Computed values

AsH₃ on chlorinated monoclinic HfO₂(1̄11) with 2.3 terminal and 6.9 bridging Cl per nm², intact molecule, surface coverage 0.76 nm^-2 by HSE06-D3//r2SCAN+rVV10 (remark: not checked against measurements) => adsorption energy (negative if bound) -0.34 eV
a-InGaZnO₄ (cooling rate 270 K/ps), O atom (bonded to 4 In at 2.18 to 2.27 Å), defect-free quenched configuration #3 by LAK on r2SCAN geometries (remark: such values missed their lab check; a learned potential made the glass) => quadrupole coupling C_Q of ¹⁷O -3.36 MHz
2×1-reconstructed Ge(100) slab with both atoms of every dimer singly H-terminated, surface Ge atom (bonded to 3 Ge, and to Hf of the adsorbate; 0.2 Å above the adsorbate-free surface's top heavy atom) beside the adsorbed product of the step Ge-H* + Hf(NMe2)4 → Ge-Hf(NMe2)3* + HNMe2, 0.78 nm⁻² coverage by r2SCAN ΔSCF on r2SCAN+rVV10 geometries (remark: its lab check passed, but had no case like this; a 3p hole stands in for the 3d one; the product may have lower forms) => core-level Ge 3d5/2 binding energy (from the vacuum level of the adsorbate-free surface, calibrated to one measured line) 33.28 eV, core-level Ge 3d5/2 binding-energy shift (relative to the substrate's own line) -0.38 eV, initial-state part of the Ge 3d5/2 shift (relative to the substrate's own line) -0.43 eV, final-state (screening) part of the Ge 3d5/2 shift (relative to the substrate's own line) 0.05 eV
low quartz (silica), Mg–P complex (Mg(Si)–P(Si)), charge 0, spin 1/2, about C1 symmetry, nucleus: P with 4 O at 1.48 to 1.55 Å, part of the defect, 4.16 Å from the atom with the most spin by DD-PBE0 on HSE06 geometries (remark: HSE06, which gave the structure, may spread the hole too far) => net spin on the atom (in its Voronoi cell) 0.000 electrons
gas-phase dissociation GaBr3(thf)⁻ (in loosely held pieces) → GaBr3⁻ + THF, thf: tetrahydrofuran by ωB97M-V//ωB97X-D3(BJ) (remark: not checked against measurements) => dissociation energy at 0 K 0.29 eV
wurtzite ZnO(0001), hydroxylated (5.6 bridging OH nm⁻²), after HF uptake of 3.7 nm⁻², periodic surface cell, 1.08 nm² in area by r2SCAN+rVV10 (remark: a rebuilt layer, which a real surface needn't reach; the polar slab has an unscreened field) => number of broken back bonds in the cell 10
asymmetric 67° grain boundary (0 1 -3)/(-3 -2 3) in D023 Al3Zr by r2SCAN + Landauer transport (remark: this method missed its lab check on pure metals' clean boundaries; a form of nearly equal energy has another resistance) => specific resistance 2.73 fΩ m², mean electron reflection probability (incident from the (0 1 -3) grain) 51.5 %, mean electron reflection probability (incident from the (-3 -2 3) grain) 54.8 %, Landauer conductance per area 0.1949 ×10¹⁵ S/m²
formation of the Br⁺ fragment ion from gaseous NH₂Br⁺ by neutral loss of NH₂ by ωB97M-V//ωB97X-D3(BJ) (remark: not checked against measurements) => dissociation energy at 0 K 4.49 eV
Al(CH₃)₂* + TiF₄* -> Al(CH₃)₂F* + TiF₃* on γ-TiAl(110) with Al termination by RPBE//rev-vdW-DF2 => activation barrier from the separately adsorbed reactants 0.57 eV
reaction (Cp)* → cyclo[CCHCHCHCH]* + H* on Si-terminated C49-TiSi2(021) (axes a < c < b) by RPBE//rev-vdW-DF2 => activation barrier from the adsorbed reactant 0.80 eV
amorphous 4:1:1 indium-gallium-zinc oxide, In atom (bonded to 5 O; 3.84 Å from the defect) at an O vacancy (charge +2; the missing O was bonded to 1 In, 1 Ga and 2 Zn; nearest metals In at 2.3 Å, Zn at 2.4 Å, Zn at 2.5 Å, Ga at 3.1 Å and Zn at 3.2 Å) by r2SCAN (remark: not checked against measurements; a learned potential made the glass; includes a lasting rearrangement of the glass; without the cell's charged background, about 0.2 eV higher per unit of positive charge; with the core hole its sign may differ) => initial-state In 1s binding-energy shift (relative to its element's mean in the defect-free film) 0.12 eV, initial-state In 1s binding-energy shift (relative to the same atom without the defect) 0.03 eV
gas-phase dissociative electron attachment e⁻ + In(C5Me5)Me2 → In(C5Me5)Me⁻ (rearranged) + CH3 by r2SCAN-D4//ωB97X-D3(BJ) (remark: not checked against measurements; a structure keeps a stray imaginary mode) => thermochemical threshold energy at 0 K 0.61 eV
gas-phase dissociation Rh(acac)(C4H6)⁻ → Rh(C4H6) + acac⁻, acac: acetylacetonato, ligand: butadiene by ωB97M-V//ωB97X-D3(BJ) (remark: not checked against measurements) => dissociation energy at 0 K 1.81 eV
amorphous 1:1:4 indium-gallium-zinc oxide, metal with the most spin at an O vacancy (charge +1) by LAK on r2SCAN geometries (remark: not checked against measurements; a learned potential made the glass; the isotropic part lacks core polarization; such forms are almost never the stable ones; some sites may ionize in a larger cell) => isotropic ⁶⁹Ga hyperfine coupling (mean over 9 sites where that is Ga) 1713 MHz, isotropic ⁶⁹Ga hyperfine coupling (lowest of 9 sites where that is Ga) 970 MHz, isotropic ⁶⁹Ga hyperfine coupling (highest of 9 sites where that is Ga) 2506 MHz, scatter (1σ) of the isotropic ⁶⁹Ga hyperfine coupling (over 9 sites where that is Ga) 470 MHz
amorphous Si2N2O, reaction Si-N + HF → Si-F + H-N of one molecule with one Si-N bond, at one 1.73 Å bond picked for a low transition state, with the attacked Si bonded to 3 O and 1 N, and the leaving N to 3 Si at angles of 116° and 123° to the bond by r2SCAN+rVV10 (remark: a learned potential made the glass) => zero-point correction to the energy of the molecule beside the bond before it reacts (relative to the free gas and the empty glass) 0.07 eV
gaseous iPr, name: isopropyl radical by binary-encounter-Bethe (BEB) theory on Hartree-Fock orbitals with an ωB97M-V threshold => peak total electron-impact ionization cross section 8.37 Å²
SiCl₄ on H-terminated diamond(100)-(2×1), one H per dimer atom, intact molecule, surface coverage 0.99 nm^-2 by RPBE-D3//r2SCAN+rVV10 (remark: not checked against measurements) => adsorption energy (negative if bound) -0.33 eV
interstitial S at the asymmetric 52.2° grain boundary (3 -4 0)/(2 -11 10) (Σ75) in fcc Cu, site ranked 3 of 62 from the most stable by a learned potential, 1.04 solute atoms per nm² by RPBE (remark: not checked against measurements) => segregation energy from its most stable site in bulk Cu (negative if bound) -0.90 eV
interstitial C at the coincidence interface of CoAl(110) with Si-terminated 3C-SiC(111), one solute atom per 0.90 nm², with SiC strained 3.1% and -3.3% to fit a 8:11 surface-cell match at 12.4° rotation by r2SCAN (remark: not checked against measurements; an idealized interface, with no sites tried inside the SiC; the host has moments that may be an artifact; may not be fully relaxed; the interface was relaxed in a higher electronic state; includes a transfer of charge that parted faces wouldn't have) => free-surface segregation energy from an interstitial site in bulk CoAl (negative if bound) (solute on the SiC fracture surface) -2.86 eV
W (110), bare, reaction Mo(NtBu)2(NMe2)2 → Mo(NtBu)2(NMe2)* + NMe2* (Mo(NtBu)2(NMe2)2 = bis(tert-butylimido)bis(dimethylamido)molybdenum) at a full inhibitor layer of bis(dimethylamino)dimethylsilane (bound by SiMe2(NMe2)2 → SiC4H12N* + C2H6N*; 1.3 per nm²), 1.48 nm² of surface per supercell by optB88-vdW//r2SCAN+rVV10 (remark: not checked against measurements; the inhibitors move aside, over an unknown barrier) => transition-state energy (relative to the separated reactants) 2.57 eV, activation barrier (from the adsorbed state) 3.55 eV, shift of the transition-state energy by the inhibitor (inhibited less uninhibited surface, each at its best site) 7.36 eV
amorphous In-Ga oxide (In:Ga = 1:2), O atom (bonded to 2 In and 2 Ga; 2.72 Å from the defect) at an O vacancy (charge +2; the missing O was bonded to 2 In and 2 Ga; nearest metals In at 2.1 Å, Ga at 2.4 Å, Ga at 2.5 Å, In at 2.5 Å and Ga at 3.6 Å) by HSE06 on r2SCAN geometries (remark: such values missed their lab check; a learned potential made the glass) => quadrupole coupling C_Q of ¹⁷O 2.80 MHz
gas-phase reaction PH2(tBu) + NH3 → PH(tBu)(NH2) + H2 by ωB97M(2)//PBE0-D3(BJ) (remark: not checked against measurements; the barrier from the reactants' complex may be much higher) => activation enthalpy at 298 K (one step, from separated reactants) 253.6 kJ/mol
amorphous Ga2O3, 13 O atoms (those within 4 Å of the defect) at interstitial H (charge -1; as H on metal; nearest metals Ga at 1.6 Å, Ga at 2.0 Å, Ga at 2.7 Å, Ga at 2.8 Å and Ga at 3.2 Å) by r2SCAN (remark: not checked against measurements; a learned potential made the glass; usually not the lowest form at this charge; without the cell's charged background, about 0.2 eV higher per unit of positive charge) => mean initial-state O 1s binding-energy shift (relative to the same atoms without the defect) -0.04 eV
the reaction Al(C2H5)Cl2* → Al(C2H5)Cl* + Cl* on Al-terminated Al3Ta(110) by rev-vdW-DF2 (remark: this method missed its lab check) => activation barrier from the adsorbed reactant 0.50 eV, energy of the transition state relative to the gas-phase reactant -1.58 eV
polar orthorhombic (Pca21) HfO₂ with Y on 6.25% of the cation sites and compensating vacancies on 1.56% of the O sites, film orientation (001), biaxial strain +1%, alloy model: one Hf₃₀Y₂O₆₃ SQS, domain state: single, tensor axes: 1 = long axis, 3 = P direction from the fluorite reference by PBEsol (remark: not checked against measurements) => piezoelectric constant e33 -1.54 C/m², piezoelectric constant e31 -1.84 C/m², piezoelectric constant e32 -1.43 C/m², piezoelectric constant e15 -0.34 C/m², piezoelectric constant e24 0.56 C/m²
gas-phase reaction PbEt4 → PbHEt3 + C2H4 by ωB97M(2)//PBE0-D3(BJ) (remark: not checked against measurements) => reaction enthalpy at 298 K 103.2 kJ/mol
InPtLa (P6̄2m), after r2SCAN structural relaxation by r2SCAN + spin-orbit coupling => product ρλ of resistivity and mean free path (constant mean free path, along a) 29.9 ×10⁻¹⁶ Ω m², product ρλ of resistivity and mean free path (constant mean free path, along c) 13.8 ×10⁻¹⁶ Ω m², product ρλ of resistivity and mean free path (constant mean free path, from the conductivity's mean over directions) 21.5 ×10⁻¹⁶ Ω m²
2-atom Ta nanocluster on the hydroxylated α-Al₂O₃(0001) surface carrying 15.3 bridging OH per nm², minimum-energy configuration found, non-reacted with the surface by rev-vdW-DF2 (remark: the same calculation in r2SCAN+rVV10 missed its lab check; rests on an intact structure that is metastable against reacting with the surface) => binding energy per atom against isolated adatoms (positive if bound) 1.90 eV, energy to detach one atom as an isolated adatom 3.80 eV, energy per atom relative to the bulk metal 4.89 eV, binding energy per atom against free atoms (positive if bound) 3.36 eV
Rh(C2H4)2Cp adsorbed on Rh(111) precovered with 5.1 O per nm², slab area 1.57 × 10⁻¹⁴ cm² per cell by r2SCAN+rVV10//rev-vdW-DF2 (remark: the same calculation in rev-vdW-DF2 missed its lab check on clean surfaces; the slab's lower magnetic state isn't used) => formation energy (against Rh(C2H4)2Cp(g)) -1.59 eV, change in adsorption energy from the clean surface (positive if weaker) 0.18 eV
cyclo[CH₂CHCHCHCHCH]* decomposition to C₆H₆* and adsorbed atomic hydrogen on the (321) surface of molybdenum by RPBE//rev-vdW-DF2 => activation barrier from the adsorbed reactant 0.30 eV
silicon (Si), Se–N complex (Se(Si)–Nᵢ), q = +1, point group Cs by HSE06 at r2SCAN's lattice => mean distance from N to 3 Si neighbours (for the defect's N, 64-site cell, one k-point) 1.730 Å
substrate-free 1L 2H-MoS₂ containing an intralayer Mo interstitial by rev-vdW-DF2 => most stable charge with Fermi level in mid gap 0.00 e